[HSE06@PBE] S1 Se1 Zn2(11-20) (space group R3m), 5.8 Å thin film: calculated bandgap = 3.15 eV
[SevenNet-0 (machine-learned potential)] Al2 Ge3 Li2 O12 Si1 (space group P1): polycrystalline transverse sound velocity = 3.747 km s⁻¹, θD from elastic constants = 563.8 K
[WC] Li2TaNbO6 (space group R-3): conduction-band effective mass = 0.60 m_e
[DFT (LDA)] Ge4 Se3 Te1, two-dimensional crystal: harmonic average of the effective mass of holes over crystal directions = 0.123 m_e, E_mix (reference: GeTe and GeSe sheets of the same type) = 6.604 meV/atom
[DFT-PBEsol] InGaAlAs3 (indium gallium aluminum arsenide) (space group Cm): formation energy = -0.31 eV atom⁻¹
[PBE+D3(BJ)] MoReS3Te (space group P3m1), neutral Re interstitial, 24-atom cell: maximum atomic displacement in the host lattice = 1.646 Å
[optB88-vdW] WMoTe4 (tungsten molybdenum telluride) (space group P2_1/m), P_{Te} (site 4 of 4), x_P = 12.5%: density of states N(E) averaged over approximately EF ± 0.4 eV = 0.389 states/eV per atom
[DFT-r2SCAN] Al1 As1 Ga1 Sb1(11-20) (space group P3m1), 8.4 Å thin film: valence band maximum below the vacuum level = 5.25 eV